r2SCAN + transition-state theory with r2SCAN vibrations run on CuAl2 in I4/mcm, interstitial Al (remark: this method missed its lab check on diffusion in compounds; its lowest form is Al on Cu's site plus Cu interstitial) finished: log10 of the defect's own diffusion coefficient in cm²/s at 300 °C (in the basal plane) = -9.9
LDA on r2SCAN geometries run on Al in Fm3̄m, #225, coherent (111) twin boundary, 3% out-of-plane tensile strain, with work against the resulting constant stress counted in the energy (remark: not checked against measurements) finished: fault energy = 47.7 mJ/m²
r2SCAN run on amorphous mixed oxide of indium, gallium and zinc in the atomic proportions 1:2:1, O atom (bonded to 2 In and 2 Ga; 3.67 Å from the defect) at an O vacancy (charge 0; the missing O was bonded to 1 In, 1 Ga and 1 Zn; nearest metals Ga at 1.6 Å, Zn at 1.8 Å, In at 2.0 Å, Zn at 3.4 Å and Ga at 3.5 Å) (remark: such values missed their lab check; a learned potential made the glass) finished: quadrupole coupling C_Q of ¹⁷O = 3.40 MHz, field-gradient asymmetry η = 0.55
ωB97M-V//PBE0-D3(BJ) run on gas-phase reaction Cu(EtCp)2 → Cu(EtCp) + EtCp (remark: not checked against measurements; the functionals disagree widely) finished: bond dissociation enthalpy at 298 K = 191.3 kJ/mol, Gibbs energy of reaction at 298 K and 1 bar = 133 kJ/mol, Gibbs energy of reaction at 500 K and 1 bar = 91 kJ/mol, Gibbs energy of reaction at 700 K and 1 bar = 49 kJ/mol
r2SCAN+rVV10 run on wurtzite-structure GaN with 16.7% of its cation sites occupied by In, cell relaxed to zero stress, single Ga₄₀In₈N₄₈ SQS, all units switched together via the layered hexagonal phase finished: volume per cation site (at the transition state) = 23.46 Å³, c/a ratio (at the transition state) = 1.418, computed band gap (at the transition state) = 1.49 eV
binary-encounter-Bethe (BEB) theory on Hartree-Fock orbitals with an ωB97M-V threshold run on gaseous Pd(CO), name: carbonylpalladium (remark: not checked against measurements; Hartree-Fock's electronic state may differ from DFT's) finished: total electron-impact ionization cross section at 10 eV = 0.181 Å², total electron-impact ionization cross section at 12 eV = 0.757 Å², total electron-impact ionization cross section at 15 eV = 1.82 Å², total electron-impact ionization cross section at 20 eV = 3.45 Å², total electron-impact ionization cross section at 30 eV = 5.94 Å², total electron-impact ionization cross section at 50 eV = 8.10 Å²
r2SCAN-D4//ωB97X-D3(BJ) run on vapor-phase elimination of atomic F from TaF₃(NH₂) to give TaF₂(NH₂) (remark: not checked against measurements) finished: bond dissociation energy at 0 K = 6.03 eV
ωB97M-V//r2SCAN+rVV10 run on amorphous Al2O3 with 7.2 F per nm², reaction Al(CH3)* + 2 F* → Al vacancy + AlF2(CH3)(g) at a top Al atom (originally bonded to 2 O and 2 F), 1.11 nm² cell (remark: not checked against measurements; one patch of a glass that a learned potential made; the surface is metastable, as it has a lower form) finished: desorption energy of the etch product = 3.03 eV
HISS run on oxygen vacancy (V_O) close to the interface between amorphous Al₂O₃ and amorphous InGaZnO₄, distance from interface 1 into the amorphous InGaZnO₄: 2.4 Å (remark: one site in one model; the glass itself may hold the carrier; a nearby site is lower; a lower state of another sort isn't counted; a lower structure may be missing; the same calculation in HSE06 missed its lab check) finished: transition level above valence band of amorphous InGaZnO4 (+2/0) = 3.25 eV
non-spin-polarized r2SCAN+rVV10//rev-vdW-DF2 in VASP run on CH₃N* dissociation to CH₃* + N* at the (110) surface of tungsten (remark: the same calculation in rev-vdW-DF2 missed its lab check; these minima needn't be the lowest) finished: forward barrier from the local minimum just before the transition state = 1.666 eV, reverse barrier from the local minimum just after the transition state = 2.196 eV
r2SCAN+rVV10 run on (La, Nb)-codoped t-ZrO₂ (P42/nmc) with dopants on 12.5% and 12.5% of cation sites, respectively, fully relaxed, single Zr₂₄La₄Nb₄O₆₄ SQS (remark: the tetragonal cell is distorted, and is tetragonal only on average) finished: density = 6.140 g/cm³, effective polar phonon frequency = 242 cm-1
r2SCAN with HSE06 band edges run on C in Fd-3m, Sc on C's site, in the growth that favours it most, with chemical potentials relative to the elements of -1.45 eV for Sc and 0.12 eV for C (remark: not converged with the cell's size; not checked against measurements) finished: formation energy with Fermi level at valence band top (charge +1) = 12.60 eV, formation energy with Fermi level at valence band top (charge 0) = 13.51 eV, formation energy with Fermi level at valence band top (charge -1) = 15.69 eV, formation energy with Fermi level in mid gap = 13.04 eV
PBEsol ΔSCF on r2SCAN+rVV10 geometries run on clean Ta(110) surface, O atom (in C8H10O2Ru; bonded to C, and to 3 Ta of the surface; one of 2 alike) of the adsorbed product of the step Ru(dmbd)(CO)3 → Ru(dmbd)(CO)2* + CO* (dmbd = 2,3-dimethylbutadiene), coverage = 0.81/nm2 (remark: its lab check passed, but had no case like this; the product may have lower forms) finished: core-level O 1s binding energy (from the Fermi level, calibrated to one measured line) = 532.35 eV
ωB97M-V//ωB97X-D3(BJ) run on gaseous 2-C4F6, name: hexafluoro-2-butyne finished: C 2p share of the extra electron's orbital in the relaxed anion = 70 %, C 2s share of the extra electron's orbital in the relaxed anion = 14 %, F 2p share of the extra electron's orbital in the relaxed anion = 5 %, share of the extra electron's orbital in the relaxed anion that lies outside the free atoms' occupied shells = 10 %, root-mean-square radius of the extra electron's orbital in the relaxed anion = 1.7 Å
B2GP-PLYP-D3(BJ)//ωB97X-D3(BJ) run on the gas-phase dissociative ionization e⁻ + TaEtCl → TaCl⁺ + C2H5 + 2 e⁻ (remark: not checked against measurements; a ground state's spin is unsure) finished: thermochemical threshold energy at 0 K = 10.69 eV
B3LYP-D4/C-PCM with no outer waters run on aqueous [In(SO₃)(H₂O)₅]⁺ ion, pentagonal bipyramidal, singlet, ligand bound by 2 O; ligand, in any protonation state: sulfite finished: shortest bond length from In to the ligand's O = 2.249 Å, longest bond length from In to the ligand's O = 2.263 Å, shortest bond length from In to water = 2.219 Å, longest bond length from In to water = 2.301 Å
PBEsol ΔSCF on r2SCAN+rVV10 geometries run on 2×1-reconstructed Si(100) slab with both atoms of every dimer singly H-terminated, C atom (in C6H18N3Sn; bonded to 3 H and N; one of 6 alike) of the adsorbed product of the step Si-H* + Sn(NMe2)4 → Si-Sn(NMe2)3* + HNMe2, coverage = 0.85/nm2 (remark: not checked against measurements; the product may have lower forms) finished: core-level C 1s binding-energy shift (relative to C bonded to 3 H and N in gaseous Sn(NMe2)4) = -1.11 eV
a collision-limit estimate on ωB97M(2)//PBE0-D3(BJ) run on the gas-phase reaction WO2Br2 → WOBr2 + O (remark: not checked against measurements; a ground state's spin is unsure) finished: log10 of an upper bound on the high-pressure rate constant in s⁻¹ (200 °C) = -57.9, log10 of an upper bound on the high-pressure rate constant in s⁻¹ (300 °C) = -44.6, log10 of an upper bound on the high-pressure rate constant in s⁻¹ (400 °C) = -35.3
r2SCAN+rVV10//rev-vdW-DF2 run on PtAl2 in Fm-3m, (221) surface, outer planes as cut: Pt/Al2/Pt/Al2 at depths of 0.0/0.5/1.0/1.5 Å (remark: not checked against measurements) finished: work function = 4.42 eV
scalar-relativistic CCSD(T) run on free pair of neutral sulfur and tungsten atoms, lowest-energy electronic solution found, vs. two non-interacting atoms (remark: not checked against measurements; lacks spin-orbit coupling, which matters here; less sure, as one determinant describes the pair poorly) finished: interaction energy (1.8 Å apart) = -3.133 eV, interaction energy (2 Å apart) = -4.723 eV
PBEsol run on Cl segregant at the Ta-terminated Cu(111)/WC-type TaN(0001) coincidence interface, 1 solute per 0.66 nm², 4:3 surface unit cell match, twist angle 30°, TaN strain -0.6% and -0.6% (remark: the same calculation in r2SCAN missed its lab check; an idealized interface, with no sites tried inside the TaN; the conductor would break within itself first) finished: Rice-Wang change in the work of separation per solute atom (negative if embrittling) (solute on the Cu fracture surface) = -3.08 eV
rev-vdW-DF2//r2SCAN+rVV10 run on clean (001) surface of C54-type TiSi₂, reaction MoO2Cl2 → MoOCl2* + O* at a full inhibitor layer of 3-hexyne (bound by hexyne → C6H9* + H*; 2.6 per nm²), 1.57 nm² surface unit cell (remark: not checked against measurements; from a constrained structure, not a true saddle; its electronic state is in doubt; the slab has a lower form) finished: transition-state energy (relative to the separated reactants) = -1.85 eV, activation barrier (from the adsorbed state) = 0.95 eV, shift of the transition-state energy by the inhibitor (inhibited less uninhibited surface, each at its best site) = 3.04 eV
RPBE run on Ti atom adsorbed on the Al-terminated (101) surface of D0_22 Al₃Ti, ideal surface with the energetically preferred termination (remark: the same calculation in r2SCAN missed its lab check on pure metals' adatoms; its lowest form is Ti on Al's site plus Al adatom; uses lower magnetic states in which it wasn't relaxed) finished: migration barrier (along [010]) = 1.08 eV, activation energy of diffusion, formation plus migration (along [010], stoichiometric crystal at 300 °C) = 2.39 eV, migration barrier counted from the lowest metastable state on its path (along [010]) = 0.75 eV, saddle-point energy relative to the unreconstructed defect (along [010]) = 0.64 eV
optB88-vdW//rev-vdW-DF2 run on carbon-depositing step CCCC* → CCC* + C* on the (211) face of rhodium (remark: the same calculation in rev-vdW-DF2 missed its lab check) finished: activation barrier from the adsorbed reactant = 1.16 eV
DD-r2SCAN run on monoclinic ZrO₂ in P2₁/c, #14, Re on the Zr site, total magnetization (μB): 2 for q = +1, 3 for q = 0 (remark: a lower electronic state was found; such values missed their lab check) finished: emission width at 0 K (electron capture at charge +1) = 0.57 eV
r2SCAN+rVV10 run on single In atom on freestanding 1T-TiS₂ monolayer with one S vacancy in the top S layer, adatom binding site reached from the lower side finished: Bader charge of In = 0.74 e, Hirshfeld moment of In = 0.00 μB, net spin moment = 3 μB, shortest In-S distance = 2.84 Å
r2SCAN+rVV10//rev-vdW-DF2 run on Cl adatom on Co/Si-terminated CoSi₂(110) (remark: the same calculation in rev-vdW-DF2 missed its lab check on binding energies) finished: harmonic free energy of adsorption at 10 Pa (200 °C) = -2.51 eV, harmonic free energy of adsorption at 10 Pa (300 °C) = -2.31 eV, harmonic free energy of adsorption at 10 Pa (400 °C) = -2.10 eV
HISS run on α-quartz SiO₂, K interstitial, total magnetization (μB): 0 for q = +1, 1 for q = 0 (remark: one charge is never the lowest (negative U); such values missed their lab check) finished: vertical photoionization energy (electron release from charge 0) = 4.19 eV, vertical emission energy if radiative (hole capture at charge 0) = 4.78 eV
rev-vdW-DF2//r2SCAN+rVV10 run on bare Pt(111), MoO2Cl2 adsorbed on a full inhibitor layer of (dimethylamino)trimethylsilane (bound by SiMe3(NMe2) → SiC5H14N* + ½ H2; 1.8 per nm²), less one molecule per cell,, 1.67 nm² cell (remark: not checked against measurements) finished: molecular adsorption energy (negative if bound) = -1.15 eV
HSE06 run on H at an O vacancy site in amorphous Ga Zn oxide with Ga and Zn in the atomic ratio 1:2, average of 4 sites, each surrounded by 1 Ga + 2 Zn (remark: a learned potential made the glass; not checked against measurements; the RPA puts such levels lower in energy; some of its traps are shallow in r2SCAN, and may ionise in a larger cell) finished: transition level below conduction band (+1/-1) = -0.32 eV, transition level below conduction band (+1/-1, after any downhill hop at each charge) = -0.51 eV
CCSD(T)//ωB97X-D3(BJ) run on gas-phase dissociative electron attachment e⁻ + GaH(NEtMe) → GaH + NEtMe⁻ (remark: not checked against measurements) finished: thermochemical threshold energy at 0 K = 1.04 eV
LC-ωPBE-D3(BJ)/SMD//B3LYP-D4 with no outer waters and a literature proton hydration energy run on the aqueous equilibrium [In(C3H3O4)(H2O)5]²⁺ ⇌ [In(C3H2O4)(H2O)4]⁺ + H2O + H⁺, ligand, in any protonation state: malonate (remark: the same calculation in ωB97M-V/SMD missed its lab check; the method's mean absolute error on like measurements is 4.1 log units) finished: pKa at 25 °C = -0.5